[r2SCAN+rVV10] bare CoSi2(111), ending in a Si-Co-Si trilayer, tricarbonyl(trimethylenemethane)ruthenium adsorbed, 1.10 nm² cell (remark: a lower, reacted state exists; includes a rearrangement of the surface; the adsorbed molecule has a nearly broken bond): shortest distance from the molecule's Ru to the surface's Si = 2.25 Å, shortest distance from the molecule's C to the surface's Si = 1.94 Å, shortest distance from the molecule's C to the surface's Co = 1.95 Å, elongation of the molecule's most stretched Ru-C bond on adsorption = 43 %, net Bader charge of the adsorbed molecule = -1.92 e